Simulation summary

## TiN (Fm-3m), open step along [11-2] on the N-ended (111) surface, unreconstructed, one layer high, from the vicinal (7 11 9) surface with terraces 13.4 Å wide, lowest-energy edge termination in PBEsol at midway chemical potentials, whose least coordinated atom is N with 3 neighbours, with 1 fewer N atom per period than the crystal and its terraces would have
LDA on rescaled PBEsol geometries results
remark: the same calculation in r2SCAN+rVV10 missed its lab check; the unreconstructed terrace may be unstable against steps
step-edge formation energy per repeat (Δμ at the centre of the window between the elemental limits): -2001 meV
E_step per unit length (μ midway between the pure-element limits): -390.7 meV/Å
step energy per repeat unit under Ti-rich conditions (Δμ_Ti = 0 relative to elemental Ti): -4179 meV
step energy per repeat unit under N-rich conditions (Δμ_N = 0 relative to elemental N): 177 meV

## Co (P63/mmc), step along [0001] on the (10-10) surface, unreconstructed, terrace ending in a close pair of planes, one layer high, from the vicinal (4-1-30) surface with terraces 8.6 Å wide, second lowest-energy edge termination in PBEsol, whose least coordinated atom is Co with 5 neighbours
r²SCAN+rVV10 on rescaled PBEsol geometries results
remark: this method missed its lab check; a single point with large forces left, so relaxing it would change the energy
ledge formation energy per edge repeat unit: 1024 meV
step formation energy β per unit length: 255.7 meV/Å